Computed values

RPBE on r2SCAN geometries predicts that a titanium-on-molybdenum substitution (Ti(Mo)) in hexagonal molybdenum monophosphide in P-6m2 (element-rich limits at μi = μi(pure element) or where a vacancy formation energy reaches zero, other compounds neglected) (remark: not checked against measurements) has a Ti impurity formation energy in the Mo-rich limit, referenced to bulk Ti of -0.87 eV and a Ti impurity formation energy in the P-rich limit, referenced to bulk Ti of -2.13 eV.
RPBE on rescaled r2SCAN geometries predicts that the V_Ta–O complex in hexagonal Ta5N6 in P6_3/mcm (lowest-energy Ta site, O coordinated by 2 Ta and 4 N, vacancy formation energy included, O from H2O with H2 released, Ta referenced to the pure element) (remark: not checked against measurements; the real crystal is probably full of vacancies, unlike this ideal one; a site further from the vacancy may bind it more) has a dissolution energy neglecting zero-point vibrations of 3.36 eV and a zero-point-corrected dissolution energy (zero-point term from r²SCAN) of 3.17 eV.